CoCuNi (I4mm), (1 0 0) facet, film thickness 6.2 Å by PBE -> density of electronic states g(E) within roughly 0.2 eV on either side of the Fermi level 1.097 states/eV per atom, spin polarization around the Fermi energy -67.81 %, highest spin moment of any atom 1.848 μB
VWN2 (Imm2), (100) surface, 7.0 Å film by r2SCAN -> density of electronic states g(E) within roughly 0.2 eV on either side of the Fermi level 0.505 states/eV per atom
AgTh₂, (101)-oriented film, roughly 9 Å in thickness, outermost Ag sites occupied by Hg by LDA -> density of electronic states g(E) within roughly 0.2 eV on either side of the Fermi level 1.392 states/eV per atom
alpha-Ti, (112̄0) facet, film thickness 8.8 Å by LDA (remark: doubtful) -> density of electronic states g(E) within roughly 0.2 eV on either side of the Fermi level 1.162 states/eV per atom
TiPtSi2, (010) film, about 13 Å thick (on the ordered crystal's own axes), with Ni for the outermost Pt by LDA -> density of electronic states g(E) within roughly 0.2 eV on either side of the Fermi level 0.583 states/eV per atom
rock-salt CTi (Fm3̄m) by LDA -> density of electronic states g(E) within roughly 0.2 eV on either side of the Fermi level 0.152 states/eV per atom, ⟨vF⟩ 5.573 10⁵ m/s
C40 Si₂Ta, (0001) facet, film thickness 8.7 Å by PBE -> density of electronic states g(E) within roughly 0.2 eV on either side of the Fermi level 0.707 states/eV per atom
Al₂Cu (Immm) by PBE -> density of electronic states g(E) within roughly 0.2 eV on either side of the Fermi level 0.356 states/eV per atom
MoSi₆VW (Fmm2), (1 0 0) facet, film thickness 9.0 Å by PBE -> density of electronic states g(E) within roughly 0.2 eV on either side of the Fermi level 0.686 states/eV per atom
ThPd2H2 (P6/mmm) by r2SCAN+SOC -> density of electronic states g(E) within roughly 0.2 eV on either side of the Fermi level 0.418 states/eV per atom
MoRu₃ (P6₃/mmc), (0001) facet, film thickness 6.5 Å by r2SCAN -> density of electronic states g(E) within roughly 0.2 eV on either side of the Fermi level 1.009 states/eV per atom
Ga₃Ti, (100)-oriented film, roughly 8 Å in thickness, outermost Ga sites occupied by Si by PBEsol -> density of electronic states g(E) within roughly 0.2 eV on either side of the Fermi level 0.452 states/eV per atom